[DFT-PBEsol] rock-salt InN (space group Fm-3m), (001) surface, 4.6 Å film: average nearest-neighbor distance = 2.295 Å, film thickness t from the outermost nuclear positions = 2.320 Å, minimum nearest-neighbour distance = 2.295 Å